First-principles data

- α-cristobalite SiO2(101) with 4.9 single silanols per nm², band of the Si-O stretch of O bonded to Ge and Si (mixed with the Ge-O stretch of O bonded to Ge and Si; one mode per cell) at the reacting site after the step Ge-O-H* + HfCl4 → Ge-O-HfCl3* + HCl (earlier: GeCl4 binds at O-H and loses Cl as HCl, then H2O replaces the grafted group's Cl with OH, releasing HCl (three times)), 1.6 nm² cell: rev-vdW-DF2 (remark: such values missed their lab check in r2SCAN+rVV10; the product may have lower forms) harmonic wavenumber 967 cm-1